Computed values

With HISS, we obtain for Sc1 Se3 Zr1 in P$\bar{6}$c2 a computed band gap of 0.00 eV.
Calculations on the (010) surface of Ca3Zn2Ge4 in C2/m (8.4 Å film) with DFT (PBEsol) yield a computed band gap of 0.00 eV.